DFT results

formula & symmetry & system & theory & remark & result \\
\hline
tetragonal Pt$_{4}$Ni$_{6}$LiAu & I4/mmm & same cell size and shape as Pt$_{4}$Pd$_{6}$LiAu & AM05 & - & density of states N(E) averaged over approximately E$_{F}$ ± 0.4 eV 1.478 states/eV per atom; spin polarisation of the electronic states near the Fermi level -49.12 %; highest spin magnetic moment among all atomic sites 0.774 Bohr magnetons \\
orthorhombic MgMn$_{2}$O$_{3}$ & Immm & - & PBEsol+SOC & not the ground state & density of states N(E) averaged over approximately E$_{F}$ ± 0.4 eV 0.279 states/eV per atom; highest spin magnetic moment among all atomic sites 4.348 Bohr magnetons; largest magnitude of the atomic orbital moment μ$_{L}$ 0.001 Bohr magnetons \\